First-principles data

Task: estimate the r2SCAN result for Ni as a dilute alloying solute in niobium iron silicide NbFeSi2 (Pbam).
Answer: Ni solution enthalpy -0.96 eV, enthalpy of dissolution per Ni atom at saturation 0.08 eV and lattice volume change per dissolved nickel atom -0.1 Å³

Task: estimate the r2SCAN result for the HfBiSrKO6 (210) surface (F-43m) (remark: may be polar).
Answer: surface energy σ 1.3 J/m2

Task: estimate the r2SCAN result for the intermetallic Y2Ir2Ga (010) surface (C2/c).
Answer: surface energy σ 1.4 J/m2

Task: estimate the r2SCAN result for the (110) surface plane of tantalum molybdenum oxide TaMo2O6 (P42/mnm).
Answer: ionization potential 5.3 eV

Q: What does r2SCAN give for the (10-2) surface of Ti4Cu2In5 (P2/m)?
A: The surface energy σ is 1.2 J/m2.

Task: estimate the r2SCAN+rVV10 result for VIn31P32 (P-43m) (remark: the magnetic order is undecided).
Answer: max. atomic moment 1.69 Bohr magnetons, saturation magnetisation μ_0M_s 0.01 T and min(E_non-FM) − E_FM 0.0 meV per magnetic atom

Q: What does the study of a defect in HSE06 (with r2SCAN's lattice and size correction) give for the S_Ge defect in 4H-germanium (P63/mmc)?
A: The donor level below the CBM (HSE06) is 0.25 eV and the HSE06 energy separation between the deepest defect level and the nearest band edge is 0.25 eV.

Task: estimate the HSE06 result for orthorhombic dysprosium aluminate (remark: 4f levels left out).
Answer: calculated smallest direct band-gap energy E_g,dir 7.45 eV